PtIn [C2/m], r2SCAN structure, axes b < c < a by DFT (r2SCAN) -> average carrier speed at the Fermi level 7.84 ×10⁵ m/s
Cu substituting for Al at the metastable form of the coincidence interface of RuAl(110) with O-terminated α-quartz SiO2(0001), substituting for Al 2.7 Å from the interface plane, one solute atom per 1.26 nm², matched at 10:6 surface cells, rotated by 0°, SiO2 strained by 1.1% and -1% by DFT (r2SCAN) (remark: not checked against measurements; an idealized interface, with no sites tried inside the SiO2; the partner has distorted; the clean interface may be only metastable; may not be fully relaxed; the host has moments that may be an artifact; the interface was relaxed in a higher electronic state) -> E_seg relative to a substitutional site in bulk RuAl (negative if bound) -0.22 eV